Calculated properties

compound & space group & case & theory & result & experiment \\
\hline
Ba$_{3}$V$_{2}$S$_{8}$ & R$\bar{3}$m, rhombohedral & spin polarisation off & PBE & calculated lowest direct bandgap 1.45 eV & - \\
CoMnS$_{2}$ & Pna2$_{1}$, orthorhombic & - & r²SCAN+rVV10 & cell volume per atom 19.3 Å3/atom & - \\
Cs$_{2}$PdICl$_{5}$ & I4mm, tetragonal & - & r²SCAN+rVV10 & cell volume per atom 30.1 Å3/atom & - \\
CuMnO2 & C2/m & - & PBE & net spin moment 0.00 μ_B/atom & - \\
Pb$_{2}$Sn$_{3}$Te$_{5}$ & R3m, rhombohedral & - & r2SCAN & formation energy from the elements -0.36 eV per atom & - \\
NaLiAl2S4 & Pc & - & r2SCAN & net spin moment 0.00 μ_B/atom & - \\
Ge$_{2}$H$_{3}$Br$_{2}$ & R3, rhombohedral & - & r²SCAN+D4 & net spin moment 0.00 μ_B/atom & - \\
antifluorite Ir$_{2}$P & - & - & PBE & calculated density 15.83 g/cm3; energy relative to competing phases -27 meV per atom; cohesive energy of the solid 6.45 eV per atom; density of states at the Fermi energy 0.29 per eV per atom & density = 16.163 g/cm³ (x-ray) \\